HSE run on Pd2AgSn2 [P3m1] (remark: doubtful: it includes the strain energy of another functional's geometry) finished: formation energy = -0.48 eV/atom
GGA-PBEsol run on Cd3Zn3S2Te4 [Cm], +1.5% (001) biaxial strain finished: cell volume per atom = 28.3 Å3/atom
MS-B86bl run on zinc-blende GaN, uniaxial strain ∥ [111]: +3% finished: calculated lowest direct band-gap energy E_dir = 1.530 eV [experiment: unstrained GaN (zincblende, F-43m): band gap = 3.3 eV (0 K)]
HSE run on L12 Pt3Ag [Pm-3m], +0.8% (001) biaxial strain finished: calculated E_g = 0.00 eV
r²SCAN run on MoRh6Sn [P4/mmm] finished: calculated E_g = 0.00 eV
DFT-LDA run on YZn3Ru2 [Cmmm] (remark: doubtful: it includes the strain energy of another functional's geometry) finished: formation energy = -0.19 eV/atom
HSE run on Ca2N2S [C2/c] finished: cell volume per atom = 18.1 Å3/atom
PBEsol+DMFT run on NbWSe2Te2 [P-6m2] finished: maximum long-time d-shell magnetic moment in the paramagnetic phase = 0.277 Bohr magnetons, largest instantaneous d-shell moment m_inst = 1.754 Bohr magnetons, QP mass enhancement = 1.107
r²SCAN50+SOC run on VBiO5 [C2/c], +1.5% (001) biaxial strain finished: calculated E_g = 5.13 eV
r²SCAN run on ZrTa2Nb3 [P4/mmm] finished: DOS near E_F (about ±0.2 eV) = 1.465 states/eV per atom, direction-averaged ω_p = 6.411 eV, ω_p (basal plane) = 7.051 eV, Drude ħω_p (c-axis component) = 4.886 eV, orientationally averaged ρλ figure of merit = 5.685 10⁻¹⁶ Ω m², basal-plane ρλ = 4.746 10⁻¹⁶ Ω m²
evGW0@r²SCAN run on TlNbO4 [P2/c] finished: calculated E_g = 3.69 eV
r²SCAN+rVV10 run on Pb4HgSe2Te3 [R3m] finished: m_h* (harmonic average over directions) = 0.529 m_e